{"formula": "Ca2Pt3Si", "sg": "R-3m", "xc": "r²SCAN", "volumetric mass density [g/cm³]": 10.71, "mean nearest-neighbour distance [Å]": 2.699, "length of lattice vector a [Å]": 5.573, "c-axis lattice parameter [Å]": 11.99, "Pt-site bond length averaged over the 12 nearest neighbours [Å]": 2.906}
{"formula": "monoclinic V₂Al₃", "sg": "C2/m", "xc": "optB86b-vdW", "mean atomic volume [Å³/atom]": 14.4}